Task: estimate the RPBE//rev-vdW-DF2 result for the reaction Rh(EtCp)(chd)* → Rh(cyclo[C(CHCH3)CHCHCHCH])(chd)* + H* on Rh(111) precovered with 1.3 (EtCp) per nm² (1.57 nm² cell, chd: 1,3-cyclohexadiene).
Answer: energy of the transition state less that on the clean surface, both relative to the gas 0.59 eV

Q: What does PBE0-D3(BJ)//ωB97X-D3(BJ) give for the product complex of the gas-phase ligand exchange Mo((CH3)3CN)2(N(CH3)2)2 + AlH3 → MoH((CH3)3CN)2(N(CH3)2) + AlH2(N(CH3)2) (spin singlet) (remark: not checked against measurements)?
A: The enthalpy at 298 K relative to the separated reactants is -208.3 kJ/mol.

Q: What does r2SCAN-D4/SMD//B3LYP-D4 give for aqueous-phase scission of the silicon–oxygen bond in SiF3-OSiH3 (a molecular model for SiO2) by H3PO4 (no added explicit waters, c(etchant) = 1 mol dm⁻³, via an associative pathway) (remark: this method missed its lab check)?
A: The Gibbs energy barrier at 25 °C (largest rise from the reactants or any minimum reached first) is 53.5 kJ/mol and the log10 of the Eyring rate per bond in s⁻¹ (25 °C, 1 mol/L of etchant) is 3.4.

Task: estimate the harmonic transition-state theory on optB88-vdW//rev-vdW-DF2 result for the dissociation of adsorbed SiClN(CH3)2 into adsorbed N(CH3)2 and SiCl on the Si-terminated Mo5Si3(110) surface (remark: the same calculation in rev-vdW-DF2 missed its lab check on barriers).
Answer: log10 of the forward rate constant in s⁻¹ (200 °C) 1.8, log10 of the forward rate constant in s⁻¹ (300 °C) 3.5, log10 of the forward rate constant in s⁻¹ (400 °C) 4.7 and log10 of the backward rate constant in s⁻¹ (300 °C, per site at unit coverages) 1.8